{"formula": "monoclinic Sr2VO4F", "sg": "#15", "xc": "DFT (r2SCAN)", "ρ [g/cm³]": 4.03, "signed distance to the hull of all other phases (positive above) [meV/atom]": 26, "atomisation energy per atom [eV per atom]": 5.89}
{"formula": "orthorhombic V2CoH6", "sg": "#71", "xc": "DFT (r2SCAN)", "ρ [g/cm³]": 4.90, "signed distance to the hull of all other phases (positive above) [meV/atom]": 53, "atomisation energy per atom [eV per atom]": 3.26, "DOS at EF [per eV per atom]": 0.24}